Computed values

- SiO<sub>2</sub> on Si(001), model 2, Si dangling bond (backed by three Si, a centre of the Pb family) near the interface, depth in Si = 1.1 Å, relative to interface 1: r2SCAN (remark: one site in one model; the same calculation in HSE06 failed its lab check) energy of the 0/-1 charge transition level above the valence-band maximum of silicon 0.73 eV